First-principles data

Q: What does r2SCAN+U+rVV10 give for NaMgMnBr5 (C2/c)?
A: The Mn–Br nearest-neighbor distance is 2.49 Å, the Mg–Br nearest-neighbor distance is 2.64 Å and the Na–Br nearest-neighbor distance is 2.92 Å.

Task: estimate the HSE06 result for orthorhombic La2SnO5 (Pnma, No. 62).
Answer: computed Eg^dir 4.43 eV, computed E_gap with SO coupling 4.43 eV and computed Eg^dir (with SOC) 4.43 eV

Task: estimate the r2SCAN result for La6CoPtAu2 (P21/c).
Answer: N_5d(EF) of La in states/(eV·La atom) 1.20, N_4f(EF) of La in states/(eV·La atom) 0.12, N_3d(EF) of Co in states/(eV·Co atom) 0.42, N_5d(EF) of Pt in states/(eV·Pt atom) 0.13 and N_5d(EF) of Au in states/(eV·Au atom) 0.046

Task: estimate the r2SCAN result for orthorhombic La2Ga2Si (Cmcm, No. 63).
Answer: volume scaling exponent of the magnetic moment -0.41 and bulk modulus (K) 70.7 GPa

Task: estimate the HSE06 result for SrMnGe2S6 (C2/c).
Answer: computed bandgap energy 2.86 eV

Task: estimate the r2SCAN result for rhombohedral Y3MgNi14 (R3m, No. 160).
Answer: K0 152 GPa

Q: What does r2SCAN give for Rh2SbAs (P21/m)?
A: The imaginary part of the dielectric constant due to interband transitions at 0.5 eV is 46, the imaginary part of the dielectric constant due to interband transitions at 0.75 eV is 32, the imaginary part of the dielectric constant due to interband transitions at 1 eV is 21, the imaginary part of the dielectric constant due to interband transitions at 1.25 eV is 20, the imaginary part of the dielectric constant due to interband transitions at 1.5 eV is 21 and the imaginary part of the dielectric constant due to interband transitions at 2 eV is 21.

Task: estimate the r2SCAN+rVV10 result for CdBiSb (C2).
Answer: Sb-site Vzz -14.5 ×10²¹ V/m², η of the EFG at Sb 0.77, unsigned quadrupole coupling constant (QCC) of Sb 190 MHz and max. NQR freq. (Sb) 52.2 MHz

Q: What does r2SCAN+rVV10 give for trigonal TaSeS (P-3m1, No. 164)?
A: The S-site Vzz is -2.60 ×10²¹ V/m², the η of the EFG at S is 0.00, the unsigned quadrupole coupling constant (QCC) of S is 4.37 MHz and the max. NQR freq. (S) is 2.18 MHz.

Q: What does r2SCAN give for cubic Pd7Ga (Fm-3m, No. 225)?
A: The K0 is 183 GPa.

Task: estimate the r2SCAN+rVV10 result for rhombohedral K3Ce3MgS8 (R-3m, No. 166).
Answer: net magnetization 0.07 μB per atom

Q: What does r2SCAN give for triclinic Ac2AuIrO8 (P-1, No. 2)?
A: The average volume per atom is 14.3 Å3/atom.

Task: estimate the r2SCAN result for hexagonal CaPd3Ga2 (P6/mmm, No. 191).
Answer: average volume per atom 17.8 Å3/atom

Q: What does r2SCAN give for cubic TiTaMoMn (F-43m, No. 216)?
A: The average volume per atom is 15.4 Å3/atom.

Task: estimate the r2SCAN+rVV10 result for monoclinic C12H9CoO4 (C2/c, No. 15).
Answer: mh* at 8° from [10−1] 8.2 m_0 and hole mass transverse to that direction 10 m_0

Q: What does r2SCAN+rVV10 give for monoclinic VOF3 (Cm, No. 8)?
A: The average atomic basin volume of vanadium from Bader analysis is 6.4 Å^3, the average atomic basin volume of oxygen from Bader analysis is 14.0 Å^3 and the average atomic basin volume of fluorine from Bader analysis is 13.3 Å^3.

Q: What does r2SCAN+rVV10 give for CsK3Na2Bi2 (P3m1)?
A: The Cs-site Vzz is -3.48 ×10²¹ V/m², the η of the EFG at Cs is 0.00, the unsigned quadrupole coupling constant (QCC) of Cs is 0.289 MHz and the max. NQR freq. (Cs) is 0.062 MHz.

Q: What does r2SCAN+rVV10 give for triclinic CaBr4 (P-1, No. 2)?
A: The computed bandgap energy is 2.11 eV.

Q: What does r2SCAN give for tetragonal LaMg2AuGa (I4mm, No. 107)?
A: The DOS at the Fermi level (SOC included) is 0.60 per eV per atom.

Q: What does r2SCAN give for monoclinic Ca5MgCu4 (C2/m, No. 12)?
A: The 3d orbital population per Cu atom (occupied states) is 9.9 and the centroid of the occupied Cu 3d PDOS (EF = 0) is -3.11 eV.

Q: What does r2SCAN give for Y2MnPt3Al4 (P-4m2)?
A: The 3p orbital population per Al atom (occupied states) is 2.3 and the centroid of the occupied Al 3p PDOS (EF = 0) is -3.23 eV.

Task: estimate the r2SCAN result for MnFeAl2 (Pmmm).
Answer: mean net atomic charge of Mn from Bader analysis -0.54 e, mean net atomic charge of Fe from Bader analysis -1.54 e and mean net atomic charge of Al from Bader analysis 1.04 e

Task: estimate the r2SCAN result for monoclinic Sc2HfTiP4 (P2/m, No. 10).
Answer: volume-normalized absorption cross section of a small nanosphere in water (400–700 nm) 14 μm²/μm³ and volume-normalized absorption cross section of a small nanosphere in water (700–1350 nm) 10 μm²/μm³

Q: What does r2SCAN give for orthorhombic Zr3Ir2Zn (Pmma, No. 51)?
A: The average volume per atom is 18.1 Å3/atom.